monoclinic CsKTi2O12I2 (C2, #5) was studied in hybrid DFT (HSE06) (remark: doubtful: it includes the strain energy of another functional's geometry), where its energy relative to the composition-weighted average of CsTiO6I and KTiO6I in their P312 forms equals 8.920 meV per atom.